Calculations on monoclinic NiAu2F8 (space group C2) with r2SCAN+U+rVV10 yield an Au NQCC (absolute value) of 376 MHz and a position of the highest-frequency peak in the gold NQR spectrum of 190 MHz.

Calculations on rhombohedral Ca2Ir3Zn (space group R-3m) with DFT-r2SCAN yield an Ir NQCC (absolute value) of 512 MHz and a position of the highest-frequency peak in the iridium NQR spectrum of 271 MHz.